Computed values

Task: estimate the TASK result for an O vacancy with added H near the interface of Al2O3 on GaN(0001) (1.1 Å into the amorphous Al2O3 from interface 2, the N face, (000-1), of GaN against Al2O3) (remark: one site in one model; shallow levels aren't counted; the passivant doesn't stay bonded at the defect; the defect moves or rebonds away from this site; includes a wider rearrangement of the stack; its depth differs with its charge).
Answer: most stable defect charge state with the Fermi energy at the valence-band maximum of GaN 3 e and lowest-energy charge state with the Fermi level at the GaN CBM -1 e

Task: estimate the RPBE on rescaled r2SCAN geometries result for interstitial S in ScAl in Pm-3m (under 1 bar each of H2S and H2, if no compound forms) (remark: not checked against measurements).
Answer: log10 of the sulfur solubility (atoms per host atom) at 100 °C -3.5, log10 of the sulfur solubility (atoms per host atom) at 400 °C -3.1 and log10 of the sulfur solubility (atoms per host atom) at 800 °C -2.8

Task: estimate the RPBE + harmonic transition-state theory on rescaled rev-vdW-DF2 geometries and vibrations result for inward hopping of Cl atoms at the NiSi(111) surface with Ni/Si termination (axes b < a < c, 1.3 Cl atoms/nm², from its most stable site on the surface to that 2.15 to 4.3 Å deep) (remark: not checked against measurements; a whole plane shifted sideways, so it may depend on the slab's size; rough, as the saddle is mainly a motion of other atoms; the saddle leads to a state with a displaced host atom).
Answer: log₁₀ k (T = 200 °C, k in s⁻¹) -62.1, log₁₀ k (T = 300 °C, k in s⁻¹) -49.2 and log₁₀ k (T = 400 °C, k in s⁻¹) -40.1

Q: What does rev-vdW-DF2 give for an ordered monolayer of the thiol C12H26S (R-SH → RS* + ½ H2, R = dodecyl) on bare Ru(10-10) (3.49 molecules per nm², 2 per cell) (remark: this kind of calculation missed its lab check; such tilts were far too large)?
A: The average tilt of the tails away from the perpendicular to the surface is 52.5 deg.

Q: What does PBEsol give for the band of the Si-O stretch of O bonded to Si and three W (mixed with the symmetric W-O stretch of O bonded to Si and three W; one mode per cell) at the reacting site after the step SiMe3(NMe2) → SiMe3* + NMe2* on half a monolayer of O in threefold-hollow sites on W(110), 2×1 (cell area 1.1 nm²) (remark: such values missed their lab check in r2SCAN+rVV10; the product may have lower forms)?
A: The harmonic frequency is 707 1/cm.

Task: estimate the DD-RSH-CAM result for W in an interstitial position in luzonite Ga0.75Al0.25As (ordered alloy) (remark: a lower state may be missing; this method missed its lab check on levels).
Answer: free-to-bound emission linewidth at 300 K (hole capture in charge state 0) 0.21 eV

Q: What does harmonic transition-state theory on optB88-vdW//rev-vdW-DF2 give for the reaction Mo(CH2CHCH2)Cp(CO)2* → Mo(cyclo[CCHCHCHCH])(CH2CHCH2)(CO)2* + H* on Mo(321) precovered with 10.8 H per nm² (surface cell area 1.67 nm²) (remark: the same calculation in rev-vdW-DF2 missed its lab check on clean surfaces' barriers; an adsorbate's ring lies on the surface, and has nearly left its metal; the barrier may be too high, as the path starts above the reactants' lowest state; the barrier may be too low, as DFT didn't follow the whole path; may be too fast, as any rise to the separated fragments isn't counted)?
A: The log10 kf(200 °C) in s⁻¹ is 7.2, the log10 kf(300 °C) in s⁻¹ is 8.5 and the log10 kf(400 °C) in s⁻¹ is 9.4.

Q: What does ωB97M-V//r2SCAN+rVV10 give for the reaction Ga* + 3 F* + 2 SiH4(g) → Ga vacancy + GaH2F(g) + 2 SiH3F(g) at a top Ga atom (originally bonded to 5 F) on GaF3(01-12) at its fivefold site (2.01 nm² cell) (remark: r2SCAN+rVV10 missed its lab check on which materials etch)?
A: The overall reaction energy per removed atom is 3.19 eV.